{"compound": "cubic ZnTe", "space_group": "F-43m", "system": "full 60° dislocation, Burgers vector 1/2⟨110⟩, line along ⟨110⟩, glide plane (111), core structure: glide set, with a 5/7 ring and a single period, dipole array with cores 21 Å apart", "method": "dielectric-dependent r²SCAN hybrid on r²SCAN geometries", "remark": "the same calculation in r2SCAN missed its lab check; the cell has little or no gap, so it may not be converged; depends a little on where the elastic correction puts the line; the structures' cores lie at unlike spacings", "core energy relative to the lowest-energy core structure in r2SCAN, average of the Te and Zn cores [eV/Å]": 0.079}